DFT results

triclinic RuCu₃Si₃ (#1) by r²SCAN -> ΔHf -0.13 eV/atom
Y5C (I4/m) by r²SCAN -> ΔHf -0.15 eV/atom
tetragonal V₂RuAg (#129) by r²SCAN -> ΔHf -0.09 eV/atom
Mn3P2 (P42/mcm) by r2SCAN+rVV10 -> ΔHf -0.52 eV/atom
HfCrSn2 (Cmmm) by r²SCAN -> ΔHf -0.06 eV/atom
rhombohedral CrC₃O₆ (#167) by r2SCAN+U+rVV10 -> ΔHf -1.48 eV/atom
monoclinic Ga₂HfO₃ (#14) by r²SCAN -> ΔHf -2.44 eV/atom
monoclinic BiVO₄ (#14) by r²SCAN -> ΔHf -2.06 eV/atom
CsLiFeCrV2O9 (P21/m) by r²SCAN -> ΔHf -2.37 eV/atom
monoclinic Pd₅As₃ (#11) by r2SCAN+rVV10 -> ΔHf -0.38 eV/atom
orthorhombic CoPd₅SiB (#26) by r²SCAN -> ΔHf -0.31 eV/atom
cubic LiTiCoGe (#216) by r²SCAN -> ΔHf -0.51 eV/atom